First-principles data

CoGe₄La₂Pt (Amm2, no. 38)
functional: DFT (PBEsol)
near-Fermi-level density of states (DOS, window half-width ≈ 0.2 eV): 0.494 states/eV per atom

Sb₆ScY₅ (C2/m, no. 12), neutral Sb self-interstitial (Sbᵢ), 36-atom cell, from the pure elements
functional: PET-MAD-S 1.6 (machine-learned potential)
ΔE_f: 3.65 eV

CrMo₈W₂ (C2/m, no. 12), (100) slab, 15.3 Å film
functional: r2SCAN meta-GGA
E_surf: 3.70 J m-2

Co₃Pd (P6₃/mmc, no. 194)
functional: r2SCAN meta-GGA
near-Fermi-level density of states (DOS, window half-width ≈ 0.2 eV): 0.542 states/eV per atom
electron spin polarization in an energy window around E_F: -51.49 %
maximum spin magnetic moment on a single atom: 2.028 Bohr magnetons

CoRh₄ (I4/m, no. 87), (110) slab, 12.5 Å film
functional: r2SCAN meta-GGA
magnetic moment: 0.92 μB per atom

Ge3C2 (Imm2), (110) surface, 8.1 Å film
functional: HSE06 hybrid DFT
theoretical smallest direct gap: 0.693 eV

Cr₃Cu₂S₈Sb (R3̄m, no. 166), Zn dopant on a Cu site (Zn_Cu), 1 in 4
functional: SevenNet-l3i5 (machine-learned potential)
ΔE_sub: -0.72 eV

FePtNi2 (I4/mmm), (100) surface, 7.3 Å film
functional: r2SCAN meta-GGA
magnetic moment: 1.27 μB per atom

CuMoO₈WY (P1, no. 1)
functional: DFT (PBEsol)
atomic volume: 12.6 Å³/atom

Cd4SSeTe2 (I-42m), Bi substituting for S, 1 in 4
functional: r2SCAN meta-GGA
cell length a: 6.301 Å
cell parameter along the c axis: 12.77 Å
mean dopant–neighbour distance over the 4 closest atoms: 2.837 Å
volumetric strain based on volume per atom: 2.259 %

CdPb₄S₅ (I4/m, no. 87)
functional: r2SCAN meta-GGA
ΔE_f: -0.69 eV per atom

Al₅PSb₄ (R3m, no. 160), (112̄0) slab, 4.3 Å film
functional: HISS
theoretical smallest direct gap: 2.564 eV

Fe₃NiPd₄ (C2/m, no. 12), Co dopant on a Pd site (Co_Pd), 1 in 16
functional: r2SCAN meta-GGA
near-Fermi-level density of states (DOS, window half-width ≈ 0.4 eV): 0.635 states/eV per atom
electron spin polarization in an energy window around E_F: -60.92 %
net μ_spin per cell: 48.59 Bohr magnetons
maximum spin magnetic moment on a single atom: 3.457 Bohr magnetons

Ba₂CoN₂ (C2/m, no. 12)
functional: DFT (PBEsol)
lowest optical phonon frequency at Γ (imaginary shown as negative): 65.85 1/cm

Ag₂GaLa₃NiSn₂ (Amm2, no. 38)
functional: SevenNet-l3i5 (machine-learned potential)
ΔE_f: -0.55 eV per atom

Ta2O5 (Pmmn), Si substituting for O (site 1 of 3), 10% Si
functional: mTASK
remark: doubtful: the moment doesn't fit the electron count, so bands are partly filled on this k-mesh
net μ_spin per cell: 0.878 Bohr magnetons
maximum spin magnetic moment on a single atom: 0.235 Bohr magnetons

CN₅Nb₄Ta₂ (Pmm2, no. 25)
functional: r2SCAN meta-GGA
cell length a: 2.872 Å
b-axis length: 2.968 Å
cell parameter along the c axis: 15.39 Å

BaGa₆Mg₂ (Immm, no. 71), Sr dopant on a Ba site (Sr_Ba), 1 in 4
functional: PET-MAD-S 1.6 (machine-learned potential)
ΔE_sub: 0.15 eV

B₃Ir₂ (P6₃/mmc, no. 194), (101̄0) slab, 8.0 Å film
functional: r²SCAN+D3(BJ)-ATM
E_vac − E_F: 5.22 eV

CaLa₂Ni₂ (Cmmm, no. 65), (100) slab, 6.2 Å film
functional: DFT-LDA
near-Fermi-level density of states (DOS, window half-width ≈ 0.2 eV): 1.115 states/eV per atom

CdMg₃Se₃Te₃Zn₂ (Cm, no. 8)
functional: DFT (PBEsol)
atomic volume: 28.2 Å³/atom

C₂Mg (P4₂/mnm, no. 136), Bi dopant on a Mg site (Bi_Mg), 1 in 16
functional: DFT-LDA
remark: doubtful: it includes the strain energy of another functional's geometry
ΔE_sub: 4.70 eV

C₄Hf₂NbW (P1̄, no. 2), Mn dopant on a Nb site (Mn_Nb), 1 in 4
functional: r2SCAN meta-GGA
remark: doubtful
near-Fermi-level density of states (DOS, window half-width ≈ 0.4 eV): 0.304 states/eV per atom
net μ_spin per cell: 3.094 Bohr magnetons
maximum spin magnetic moment on a single atom: 3.022 Bohr magnetons

I₅Na₄Rb (C2/m, no. 12), neutral I vacancy defect (Vac_I) (next to 4 Na and 2 Rb), 30-atom cell, from the pure elements
functional: r2SCAN meta-GGA
ΔE_f: 3.96 eV